Hf4AlGe7 (hafnium aluminum germanide) [C2, No. 5], point defect V_Hf⁰ (next to 2 Al and 8 Ge), periodic cell with 48 atoms by MS-PBEl => electronic density of states near the Fermi level (within about 0.4 eV) 0.273 states/eV per atom
MoRu5Co [P3m1], W substituting for Mo (next to 3 Co, 6 Mo and 3 Ru), 16.7% W by r2SCAN => electronic density of states near the Fermi level (within about 0.4 eV) 0.928 states/eV per atom, degree of spin polarisation around E_F -4.94 %, largest on-site spin moment 1.774 Bohr magnetons
Y2FePt3Ge4 (yttrium iron platinum germanide) [P-4m2, No. 115], point defect Pd_Pt (4-fold site), substitution level 1/12 by vdW-DF-cx => electronic density of states near the Fermi level (within about 0.4 eV) 0.546 states/eV per atom
Nb-Rh compound NbRh [Pmma, No. 51], point defect Pt_Rh (site 2 of 2), substitution level 1/12 by BLYP => electronic density of states near the Fermi level (within about 0.4 eV) 0.884 states/eV per atom
Sc-Zr-Rh compound Sc5ZrRh4 [P4/mmm, No. 123], point defect Y_Sc (site 1 of 3), substitution level 1/20 by r2SCAN => electronic density of states near the Fermi level (within about 0.4 eV) 0.637 states/eV per atom
Hg2Ca3As2P2 [Cm, No. 8] by LDA => electronic density of states near the Fermi level (within about 0.4 eV) 0.122 states/eV per atom
TaNbC (tantalum niobium carbide) [P3m1, No. 156], substitutional vanadium on the Nb site, with 11.1% vanadium by optB88-vdW => electronic density of states near the Fermi level (within about 0.4 eV) 0.397 states/eV per atom
Ba3CaRu2O9 (barium calcium ruthenium oxide) [P-3m1, No. 164], point defect Fe_Ru, with 25% iron by optB88-vdW+U (remark: doubtful: a missing or small moment may come from starting with too little spin, or none) => electronic density of states near the Fermi level (within about 0.4 eV) 0.649 states/eV per atom, degree of spin polarisation around E_F 13.33 %, total magnetization of the cell 3.351 Bohr magnetons, largest on-site spin moment 2.899 Bohr magnetons
SnTiNb2S8 [Cm] by optPBE-vdW => electronic density of states near the Fermi level (within about 0.4 eV) 0.381 states/eV per atom
V-Al compound V3Al [Pm-3n, No. 223] by rMS-RPBEl => electronic density of states near the Fermi level (within about 0.4 eV) 1.440 states/eV per atom
Y-Sc-Ag-Cu compound YScAgCu [P4mm, No. 99], point defect Ag_Y⁰, periodic cell with 32 atoms by r2SCAN => electronic density of states near the Fermi level (within about 0.4 eV) 0.701 states/eV per atom
Ni2Ge (nickel germanide) [P63/mmc, No. 194], point defect Mo_Ge, with 16.7% molybdenum by r²SCAN+rVV10 => electronic density of states near the Fermi level (within about 0.4 eV) 0.602 states/eV per atom
SrMg2Ag2Sn2 [R-3m], neutral Sn interstitial, 28-atom cell by r2SCAN => electronic density of states near the Fermi level (within about 0.4 eV) 0.245 states/eV per atom
D022 InPd3, point defect Hg_In, substitution level 1/8 by PBEsol => electronic density of states near the Fermi level (within about 0.4 eV) 0.630 states/eV per atom
Ca-Cu-Zn-Al compound Ca2Cu4Zn3Al [P-4m2, No. 115], point defect V_Ca⁰, periodic cell with 30 atoms by HSE06 => electronic density of states near the Fermi level (within about 0.4 eV) 0.350 states/eV per atom
Pd6AgAl2 [Fmmm] by HSE06 => electronic density of states near the Fermi level (within about 0.4 eV) 0.263 states/eV per atom
La-Ag-Sn compound LaAg2Sn2 [I4/mmm, No. 139], point defect V_Sn⁰, periodic cell with 25 atoms by LDA => electronic density of states near the Fermi level (within about 0.4 eV) 0.383 states/eV per atom
MoPt2Ge3 (molybdenum platinum germanide) [Pmc21, No. 26], point defect V_Ge⁰ (next to 2 Ge, 2 Mo and 4 Pt), periodic cell with 24 atoms by HSE12 => electronic density of states near the Fermi level (within about 0.4 eV) 0.242 states/eV per atom
CuTiGe (copper titanium germanide) [I4/mmm, No. 139], point defect Ga_Ge, substitution level 1/18 by r2SCAN => electronic density of states near the Fermi level (within about 0.4 eV) 0.421 states/eV per atom
SrCuMnSe3 (strontium copper manganese selenide) [P21/m, No. 11] by PBEsol => electronic density of states near the Fermi level (within about 0.4 eV) 0.395 states/eV per atom, degree of spin polarisation around E_F 77.17 %, largest on-site spin moment 3.696 Bohr magnetons
La-Zn-Ga compound La4Zn3Ga [R-3m, No. 166] by WC => electronic density of states near the Fermi level (within about 0.4 eV) 0.954 states/eV per atom
HgP2 (mercury phosphide) [P-3m1, No. 164], point defect V_Hg⁰, periodic cell with 27 atoms by rVV10 => electronic density of states near the Fermi level (within about 0.4 eV) 0.041 states/eV per atom
Hf4Co7Ge6 (hafnium cobalt germanide) [Im-3m, No. 229] by AM05+SOC => electronic density of states near the Fermi level (within about 0.4 eV) 0.522 states/eV per atom
AgSbH4F2 [I4/mmm, No. 139] by LDA => electronic density of states near the Fermi level (within about 0.4 eV) 0.088 states/eV per atom
NiTi3Ge2Si2 [Pm, No. 6] by OFR2 => electronic density of states near the Fermi level (within about 0.4 eV) 0.588 states/eV per atom
6R-TaS2 [R3m], Sn substituting for Ta (site 2 of 2), 1 in 8 by OFR2 => electronic density of states near the Fermi level (within about 0.4 eV) 0.439 states/eV per atom
Y4SiGeS2 [I-4m2, No. 119], point defect P_Ge, substitution level 1/4 by HSEsol => electronic density of states near the Fermi level (within about 0.4 eV) 0.125 states/eV per atom
Ba-Sr-Ca compound Ba5Sr2Ca5 [C2/m, No. 12] by AM05 => electronic density of states near the Fermi level (within about 0.4 eV) 1.228 states/eV per atom
D022 Pd3Nb, point defect Al_Pd (site 2 of 2), substitution level 1/27 by HSE06 => electronic density of states near the Fermi level (within about 0.4 eV) 0.405 states/eV per atom
Zr-Au-Sn compound Zr6AuSn2 [P31m, No. 157], point defect Au_Zr⁰ (13-fold site), periodic cell with 27 atoms by rev-vdW-DF2 => electronic density of states near the Fermi level (within about 0.4 eV) 0.978 states/eV per atom
delta-Al3Pd2, point defect Pb_Pd, with 3.57% lead by PBEsol => electronic density of states near the Fermi level (within about 0.4 eV) 0.222 states/eV per atom
Sc-Pt compound ScPt7 [Fm-3m, No. 225], point defect V_Sc⁰, periodic cell with 32 atoms by r²SCAN+D3(BJ) => electronic density of states near the Fermi level (within about 0.4 eV) 0.951 states/eV per atom